First-principles data

formula	system	theory	remark	result
Mo diffusion along the [1-210] symmetric tilt boundary with a (20-21) boundary plane in hcp Ru	-	RPBE	the same calculation in r2SCAN missed its lab check	Arrhenius activation energy for diffusion along [1-210], including any point-defect formation term 2.86 eV; Arrhenius activation energy for diffusion along [10-1-4], including any point-defect formation term 4.05 eV; activation energy in the easiest direction minus the bulk value -2.03 eV; activation energy of the triple product sδD_gb minus that of bulk diffusion (easiest direction) -2.22 eV
W diffusion along the coincidence interface of Ru(0001) with Si-terminated 3C-SiC(111)	matched at 4:3 surface cells, rotated by 30°, SiC strained by 1.4% and 1.4%	r²SCAN	this method missed its lab check; an idealized interface	Arrhenius activation energy for diffusion along [2-1-10], including any point-defect formation term 4.45 eV; Arrhenius activation energy for diffusion along [01-10], including any point-defect formation term 4.45 eV; activation energy in the easiest direction minus the bulk value -0.81 eV; activation energy of the triple product sδD_gb minus that of bulk diffusion (easiest direction) -1.14 eV
Si diffusion along the coincidence interface between Rh (111) and the Al-terminated (0001) face of α-Al2O3	3:1 heterointerface supercell, azimuthal angle 30°, misfit strain of -2.2% and -2.2% accommodated in Al2O3	RPBE	the same calculation in r2SCAN missed its lab check; an idealized interface; the cell's two interfaces act on each other across the thin layer	Arrhenius activation energy for diffusion along [-101], including any point-defect formation term 1.88 eV; Arrhenius activation energy for diffusion along [1-21], including any point-defect formation term 1.88 eV; activation energy in the easiest direction minus the bulk value -0.74 eV; activation energy of the triple product sδD_gb minus that of bulk diffusion (easiest direction) -1.20 eV
Mg diffusion along the coincidence interface of Cu(111) with two sheets of graphene	commensurate 12:13 surface cells, θ = 16.1°, ε(graphene) = -1.5%, -1.5%	r2SCAN+rVV10	the same calculation in r2SCAN missed its lab check; an idealized interface	Arrhenius activation energy for diffusion along [-101], including any point-defect formation term 0.98 eV; Arrhenius activation energy for diffusion along [1-21], including any point-defect formation term 0.98 eV; activation energy in the easiest direction minus the bulk value -0.93 eV; activation energy of the triple product sδD_gb minus that of bulk diffusion (easiest direction) -1.46 eV
O diffusion along the Σ5 (310)[001] symmetric tilt grain boundary in bcc Ta	-	GGA-PBEsol	the same calculation in r2SCAN missed its lab check	Arrhenius activation energy for diffusion along [001], including any point-defect formation term 1.09 eV; Arrhenius activation energy for diffusion along [1-30], including any point-defect formation term 1.09 eV; activation energy in the easiest direction minus the bulk value 0.06 eV; activation energy of the triple product sδD_gb minus that of bulk diffusion (easiest direction) -0.41 eV
thorium grain boundary diffusion in fcc iridium at the Σ9 (114)[1-10] symmetric tilt GB	-	r²SCAN	this method missed its lab check	Arrhenius activation energy for diffusion along [1-10], including any point-defect formation term 1.99 eV; Arrhenius activation energy for diffusion along [22-1], including any point-defect formation term 4.82 eV; activation energy in the easiest direction minus the bulk value -1.01 eV; activation energy of the triple product sδD_gb minus that of bulk diffusion (easiest direction) -4.54 eV
H diffusion along the coincidence interface of Ru(0001) with N-terminated TiN(111)	16:13 heterointerface supercell, azimuthal angle 13.9°, misfit strain of 0.3% and 0.3% accommodated in TiN	GGA-PBEsol	the same calculation in r2SCAN missed its lab check; an idealized interface	Arrhenius activation energy for diffusion along [2-1-10], including any point-defect formation term 0.70 eV; Arrhenius activation energy for diffusion along [01-10], including any point-defect formation term 0.70 eV; activation energy in the easiest direction minus the bulk value 0.11 eV; activation energy of the triple product sδD_gb minus that of bulk diffusion (easiest direction) 0.12 eV
Nb self-diffusion along the Σ5 (210)[001] symmetric tilt grain boundary in bcc Nb	-	RPBE	the same calculation in r2SCAN missed its lab check	Arrhenius activation energy for diffusion along [001], including any point-defect formation term 0.65 eV
interfacial diffusion of Hf at the Cu(111)/TaN(0001) coincidence interface with Ta-terminated WC-type TaN	4:3 heterointerface supercell, azimuthal angle 30°, misfit strain of -0.6% and -0.6% accommodated in TaN	RPBE	the same calculation in r2SCAN missed its lab check; an idealized interface; may depend on the cell's width	Arrhenius activation energy for diffusion along [-101], including any point-defect formation term 0.82 eV; Arrhenius activation energy for diffusion along [1-21], including any point-defect formation term 0.82 eV; activation energy in the easiest direction minus the bulk value -0.63 eV; activation energy of the triple product sδD_gb minus that of bulk diffusion (easiest direction) -0.90 eV
ruthenium grain boundary diffusion in fcc rhodium at the Σ9 (221)[1-10] symmetric tilt GB	-	r²SCAN	this method missed its lab check	Arrhenius activation energy for diffusion along [1-10], including any point-defect formation term 2.45 eV; Arrhenius activation energy for diffusion along [11-4], including any point-defect formation term 2.45 eV
Ag diffusion along the Σ3(112)[1-10] symmetric tilt GB in bcc Mo	-	GGA-PBEsol	the same calculation in r2SCAN missed its lab check	Arrhenius activation energy for diffusion along [1-10], including any point-defect formation term 3.81 eV; Arrhenius activation energy for diffusion along [11-1], including any point-defect formation term 3.67 eV; activation energy in the easiest direction minus the bulk value -0.13 eV; activation energy of the triple product sδD_gb minus that of bulk diffusion (easiest direction) -0.49 eV
Cl diffusion along the coincidence interface of Rh(111) with TiN(001)	16:11 heterointerface supercell, azimuthal angle 4.3°, misfit strain of 2.4% and -0.8% accommodated in TiN	GGA-PBEsol	the same calculation in r2SCAN missed its lab check; an idealized interface	Arrhenius activation energy for diffusion along [-101], including any point-defect formation term 2.20 eV; Arrhenius activation energy for diffusion along [1-21], including any point-defect formation term 2.20 eV; activation energy in the easiest direction minus the bulk value -0.97 eV; activation energy of the triple product sδD_gb minus that of bulk diffusion (easiest direction) -2.70 eV